Calculated properties

[DFT (r2SCAN)] a-InGaZnO4 (cooling rate 3 K/ps), O atom (bonded to 2 In and 2 Ga; to 2 In and 1 Ga without the defect; 3.41 Å from the defect) at interstitial H (charge -1; as a hydroxyl; nearest metals Ga at 2.4 Å, In at 2.5 Å, Zn at 2.6 Å, In at 2.6 Å and Ga at 3.5 Å) (remark: not checked against measurements; a learned potential made the glass; metals trap two of the electrons, and in HSE06 such forms are almost never as stable as charge +1; includes a lasting rearrangement of the glass; without the cell's charged background, about 0.2 eV higher per unit of positive charge; with the core hole its sign may differ): initial-state chemical shift of the O 1s binding energy from its mean in the defect-free film = 1.07 eV, initial-state ΔBE(O 1s) vs. the same atom without the defect = 1.21 eV
[transition-state theory on optB88-vdW//r²SCAN+rVV10] bare W(110), Mo(CO)6 adsorbed on a full inhibitor layer of 1,2,4-triazole (bound by triazole → C2H3N3*; 2.7 per nm²), less one molecule per cell,, 1.48 nm² cell, gas at 10 Pa (remark: not checked against measurements; with estimated vibrations): common logarithm of the fraction of sites occupied by the intact molecule at equilibrium at 250 °C, disregarding reactions = 0.0
[ωB97M-V//PBE0-D3(BJ)] gas-phase reaction Rh(EtCp)(chd) → Rh(chd) + EtCp, chd: 1,3-cyclohexadiene (remark: not checked against measurements; unsure, as CCSD(T) disagrees; a structure keeps a stray imaginary mode): bond dissociation energy at 298 K (as an enthalpy) = 432.2 kJ/mol, Gibbs free energy change of the reaction at 298 K and 1 bar = 365 kJ/mol, Gibbs free energy change of the reaction at 500 K and 1 bar = 319 kJ/mol, Gibbs free energy change of the reaction at 700 K and 1 bar = 273 kJ/mol
[r²SCAN ΔSCF on r²SCAN+rVV10 geometries] hydroxylated β-Ga2O3(010), with 5.8 terminal OH and 5.8 bridging OH per nm², surface O atom (bonded to H and Ga, and to Ga of the adsorbate; donating an H bond to O; 0.4 Å below the adsorbate-free surface's top heavy atom; one of 2 alike) beside the adsorbed product of the step (O)2GaEt* + H2O → (O)2Ga(OH)* + C2H6 (earlier: GaEt3 binds at O-H and loses Et as C2H6, then the grafted group loses Et as C2H6 to another O-H), coverage 0.73 per nm² (remark: its lab check passed, but had no case like this; the product may have lower forms): O 1s core ionization energy (relative to the vacuum level of the surface with no adsorbate, calibrated using one experimental peak) = 536.88 eV, ΔBE(O 1s) vs. the substrate peak = 1.14 eV, initial-state term of ΔEB(O 1s) relative to the substrate line = 0.26 eV, O 1s XPS shift due to final-state effects, measured from the substrate's own peak = 0.88 eV
[r²SCAN+rVV10] wurtzite Al0.75Sc0.25N with Ca on 4.17% of the cation sites and Zr on 4.17% of the cation sites, stress-free, one quasi-random Al32Sc12Zr2Ca2N48 cell, uniform polarization reversal through the layered hexagonal structure (remark: this method missed its lab check; real films switch at far lower fields): ideal coercive field from the steepest point of the switching energy profile, forward = 14.6 MV/cm, ideal coercive field from the steepest point of the switching energy profile, backward = 12.5 MV/cm
[DFT (r2SCAN)] Nb (Im-3m), vacancy-mediated gallium diffusion on the niobium sublattice, path: the lowest for long-range travel (remark: an unconfirmed saddle; the same calculation in PBEsol missed its lab check): pressure derivative of the migration barrier, dE_m/dP = 1.8 Å³, lowest slope of migration energy vs. tensile biaxial strain in the (110) plane among hop orientations = -52 meV/%, highest slope of migration energy vs. tensile biaxial strain in the (110) plane among hop orientations = 34 meV/%, dE_m/dε (uniaxial stress ∥ [100], tensile ε > 0) = -6 meV/%
[r²SCAN+rVV10] Ru(0001), with a quarter layer of O in hcp hollows (2×2), Si atom (in C6H14NSi; bonded to N, and to O and 2 Ru of the surface) of reacted SiH3(NiPr2) (split into C6H14NSi (on O and Ru) and 3 × H (on Ru)), coverage 0.99 per nm² (remark: other products may be lower): internuclear distance of the silicon-nitrogen bond = 1.70 Å, length of the Si-O bond to the substrate = 1.61 Å, smallest r(Si–Ru) to a substrate atom = 2.41 Å, distance from Si to the farthest surface Ru atom bonded to it = 2.44 Å, perpendicular height above the outermost heavy atom of the adsorbate-free substrate = 0.8 Å
[LAK on r²SCAN geometries] amorphous In-Ga-Zn-O (In:Ga:Zn = 3:1:2), In atom (bonded to 5 O; 4.00 Å from the defect) at an O vacancy (charge 0; the missing O was bonded to 2 In and 1 Ga; nearest metals In at 1.7 Å, In at 1.9 Å, Ga at 2.3 Å, In at 3.3 Å and In at 3.7 Å) (remark: such values missed their lab check, which had only other elements; a learned potential made the glass; it may ionize in a larger cell): ¹¹⁵In nuclear quadrupole coupling constant (C_Q) = -203 MHz
[DFT (PBEsol)] Ti ad-cluster of 5 atoms on Cu(100), before reaction with the surface (remark: the same calculation in r2SCAN+rVV10 missed its lab check): energy of the heaped or upright form less the flat-lying form = 0.19 eV
[RPBE on rescaled rev-vdW-DF2 geometries] O in place of one Ti atom in the top plane of the Si/Ti-terminated C54-TiSi2(131) surface, axes a < b < c, O relaxes off the site (remark: the same calculation in rev-vdW-DF2 missed its lab check on pure metals; metastable, as the impurity lies lower away from the site): substitution energy ΔE_sub (O reservoir: H2O gas minus H2, Ti reservoir: solid Ti) = 0.97 eV, E_segr from a like site at 4.6 Å depth to this site (negative if exothermic) = -2.74 eV
[ωB97M-V//ωB97X-D3(BJ)] gas-phase dissociative ionization e⁻ + AlMe2(OCH2CF3) → AlMe2⁺ + OCH2CF3 + 2 e⁻ (remark: not checked against measurements): thermochemical threshold at 0 K = 11.25 eV
[transition-state theory on rev-vdW-DF2//r²SCAN+rVV10] TiN(111) covered by a complete O layer continuing the N sublattice, with H on one third of the O atoms, reaction O-H* + Ru(EtCp)2 → O-Ru(EtCp)* + EtCpH (Ru(EtCp)2 = bis(ethylcyclopentadienyl)ruthenium) at a full inhibitor layer of trimethoxy(propyl)silane (bound by Si(nPr)(OMe)3 + H* → SiC5H13O2* + CH4O; 1.8 per nm²), 1.62 nm² slab cell, gas phase at 10 Pa (remark: not checked against measurements; an unconfirmed saddle; with estimated vibrations): base-10 logarithm of the per-site net rate in s⁻¹ at 150 °C, assuming no competing reactions = -26.8, base-10 logarithm of the per-site net rate in s⁻¹ at 250 °C, assuming no competing reactions = -21.9, base-10 logarithm of the per-site net rate in s⁻¹ at 350 °C, assuming no competing reactions = -18.5
[ωB97M-V/SMD//B3LYP-D4 with no outer waters] the aqueous conversion of [Cu(C3H2O4)2(H2O)]²⁻ (square pyramidal, doublet, ligand bound by 4 carboxyl O) to [Cu(C3H2O4)2]²⁻ (square planar, doublet, ligand bound by 4 carboxyl O), balanced by liquid water; ligand, in any protonation state: malonate (remark: not checked against measurements): standard ΔG at 25 °C = 0.6 kJ/mol
[LAK on r²SCAN geometries] amorphous In-Ga-Zn oxide (In:Ga:Zn = 1:3:2), O atom (bonded to 2 Ga and 1 Zn; 2.64 Å from the defect) at interstitial H (charge +1; as a hydroxyl; nearest metals Zn at 2.4 Å, Zn at 2.5 Å, Ga at 2.6 Å, Zn at 2.7 Å and In at 2.7 Å) (remark: such values missed their lab check; a learned potential made the glass): NQCC C_Q for ¹⁷O = 4.32 MHz
[DFT (PBEsol)] Σ5 (210)[001] STGB in fcc Rh (remark: not checked against measurements): interfacial work of separation = 4.48 J/m2
[HSE06 ΔSCF on r²SCAN+rVV10 geometries] (101) surface of α-cristobalite SiO2 bearing 2.4 trimethylsiloxy and 2.4 OH groups per square nanometer, surface O atom (bonded to Si, and to Si of the adsorbate; 3.3 Å below the adsorbate-free surface's top heavy atom) beside the adsorbed product of the step O-H* + SiMe3(NMe2) → O-SiMe3* + HNMe2, θ = 0.61 nm⁻² (remark: its lab check passed, but had no case like this; one of several forms of this termination; the product may have lower forms): O 1s core ionization energy (relative to the vacuum level of the surface with no adsorbate, calibrated using one experimental peak) = 536.60 eV, ΔBE(O 1s) vs. the substrate peak = -0.63 eV